Computed values

Calculations on a free-standing (001) slab of polar orthorhombic (Pca21) HfO₂ with 6 cation layers (polar axis c, 1×2 cell, with 2 × (OH⁻ added on the positive face and H⁺ added on the negative face), doped with 1 Nb for Hf and 1 N for O per 52 Å² cell, dopants in the outermost cation layer at the polarization's negative face) with r2SCAN on r2SCAN+rVV10 geometries (remark: the same calculation in r2SCAN+rVV10 missed its lab check) yield a segregation energy from the film's middle (negative if favorable) of -1.218 eV per Nb.